RPBE//rev-vdW-DF2 run on reaction Ru(EtCp)2* → Ru(EtCp)* + (EtCp)* on Ru(0001) precovered with 3.8 CO per nm², simulation cell of 1.59 nm² in the surface plane (remark: the clean surface's value is doubtful; the saddle is mainly another motion than the bond's breaking) finished: transition-state energy relative to that on the clean surface, both referenced to the gas phase = -0.41 eV
r2SCAN+rVV10//rev-vdW-DF2 run on H2(ads) → 2 H(ads) on Rh(111) covered with 7.9 NH nm⁻², simulation cell of 1.01 nm² in the surface plane (remark: the same calculation in rev-vdW-DF2 missed its lab check on clean surfaces' barriers; the layer rearranges into a higher form than its reference, and a lower one may exist; the slab's lower magnetic state isn't used; it binds differently on the clean surface) finished: transition-state energy relative to that on the clean surface, both referenced to the gas phase = 0.68 eV
r2SCAN+rVV10//rev-vdW-DF2 run on reaction Ir(MeCp)(cod)* → Ir(cod)* + (MeCp)* on Ir(111) precovered with 5.0 O per nm², 1.61 nm² cell, cod: 1,5-cyclooctadiene (remark: the same calculation in rev-vdW-DF2 missed its lab check on clean surfaces' barriers; the barrier may be too high, as the path starts above the reactants' lowest state; the saddle is mainly another motion than the bond's breaking; the clean surface's value is doubtful) finished: transition-state energy relative to that on the clean surface, both referenced to the gas phase = -0.13 eV
rev-vdW-DF2 run on dissociation of adsorbed CH3CH2I into adsorbed CH3CHI and H on Cl-precovered Mo(110) (8.9 Cl atoms per nm²), simulation cell of 1.12 nm² in the surface plane (remark: this method missed its lab check on clean surfaces' barriers; the layer rearranges into a higher form than its reference, and a lower one may exist; the clean surface's value is doubtful; it binds differently on the clean surface) finished: transition-state energy relative to that on the clean surface, both referenced to the gas phase = 2.63 eV